r2SCAN predicts that AlNiSi (P4₂/mmc) has an energy of formation of -0.50 eV per atom. r2SCAN predicts that Ca2ReC2 (Pnma) has an energy of formation of -0.13 eV per atom. r2SCAN+rVV10 gives PbBaCs₂Cl₆ (P2₁/c) an energy of formation of -2.25 eV per atom. r2SCAN gives Fe₂CoN₃ (Imm2) an energy of formation of -0.03 eV per atom.